At the r2SCAN level, Ti3Y4PbO14 in R-3m shows a shear modulus of 99 GPa and a Young's modulus of 252 GPa. According to r2SCAN, TaNbMo in Fmm2 has a shear modulus of 63 GPa and a Young's modulus of 172 GPa. When ZrN (Fm-3m) is measured, the shear modulus is 160 GPa and the Young's modulus is 510 GPa (fcc). According to r2SCAN, rock-salt zirconium(III) nitride in Fm-3m has a shear modulus of 157 GPa and a Young's modulus of 392 GPa. According to r2SCAN+rVV10, Ag3CsSe2 in C2/m has a shear modulus of 14 GPa and a Young's modulus of 38 GPa. According to r2SCAN, Sc4C3 in I-43d has a shear modulus of 70 GPa and a Young's modulus of 176 GPa. According to r2SCAN+rVV10, BaAs2P in C2 has a shear modulus of 27 GPa and a Young's modulus of 67 GPa. According to r2SCAN+rVV10, PdSrF5 in C2/c has a shear modulus of 21 GPa and a Young's modulus of 56 GPa. At the r2SCAN+rVV10 level, indium titanate (In2TiO5) in Pnma shows a shear modulus of 82 GPa and a Young's modulus of 216 GPa. According to r2SCAN, VMnCuO4 in Cmcm has a shear modulus of 42 GPa and a Young's modulus of 114 GPa. At the r2SCAN level, Mn2CoLi3O6 in C2 shows a shear modulus of 73 GPa and a Young's modulus of 184 GPa. At the r2SCAN level, La3Pd4Al4 in Immm shows a shear modulus of 29 GPa and a Young's modulus of 80 GPa. At the r2SCAN level, Zn3Pt4Mn in P4/mmm shows a shear modulus of 73 GPa and a Young's modulus of 195 GPa. According to r2SCAN+U, double perovskite MnNiNd2O6 has a shear modulus of 85 GPa and a Young's modulus of 220 GPa. According to r2SCAN, V2As4O15 in P21 has a shear modulus of 28 GPa and a Young's modulus of 67 GPa. At the r2SCAN level, Ca2Cu2Ge3 in Cmcm shows a shear modulus of 51 GPa and a Young's modulus of 124 GPa. At the r2SCAN+rVV10 level, In2BiSe4I in Pnma shows a shear modulus of 14 GPa and a Young's modulus of 35 GPa. According to r2SCAN, FeMoTa4 in Cmmm has a shear modulus of 99 GPa and a Young's modulus of 257 GPa. At the r2SCAN+rVV10 level, Rb3Br2Cl in P4/mmm shows a shear modulus of 12 GPa and a Young's modulus of 31 GPa. According to PBEsol, InCu2BSe4 in I-4 has a shear modulus of 31 GPa and a Young's modulus of 83 GPa. According to r2SCAN, gadolinium tungstate (Gd2W3O12) in C2/c has a shear modulus of 37 GPa and a Young's modulus of 96 GPa. According to r2SCAN+U, Sr8Cu7CdF32 in Immm has a shear modulus of 26 GPa and a Young's modulus of 70 GPa. According to r2SCAN, Cd3Sr2 in Cmcm has a shear modulus of 12 GPa and a Young's modulus of 33 GPa. At the r2SCAN level, Ti6NiN4 in Cmcm shows a shear modulus of 140 GPa and a Young's modulus of 352 GPa. According to r2SCAN, CrCa16Si7O32 in P1 has a shear modulus of 54 GPa and a Young's modulus of 139 GPa.